{"compound": "AlInNSb", "space_group": "P3m1", "method": "GGA-PBEsol", "remark": "without LO-TO splitting", "highest Γ-point phonon frequency [cm-1]": 664}